r2SCAN meta-GGA run on Ti2PtZn2 (space group I4/mmm) finished: bulk modulus B = 138 GPa
r2SCAN+rVV10 run on ordered Ba0.5Sr0.5AgAs (space group P-3m1) finished: bulk modulus B = 56 GPa